{"formula": "melt-quenched amorphous InGaZnO4 (quench rate 270 K/ps)", "case": "O atom (neighbours Ga at 1.91 Å (which has 4 O), Zn at 1.97 Å (4 O), Zn at 2.05 Å (5 O), In at 2.63 Å (6 O); 1.75 Å from the defect) at an O vacancy (charge +2; the missing O was bonded to 1 In, 1 Ga and 1 Zn; nearest metals Ga at 1.7 Å, Zn at 2.4 Å, In at 2.9 Å, Zn at 3.1 Å and In at 3.6 Å), 1 eV smearing, energy calibration from the experimental ZnO peak position", "xc": "r2SCAN with a full core hole", "remark": "not checked against measurements; a learned potential made the glass; the structure isn't a minimum in HSE06", "absolute height of the 1st of 3 peaks in the oxygen K-edge absorption spectrum [Mb]": 0.96, "absolute height of the 2nd of 3 peaks in the oxygen K-edge absorption spectrum [Mb]": 0.97, "O K-edge XAS peak height (absolute cross section, 3rd of 3 peaks) [Mb]": 0.51}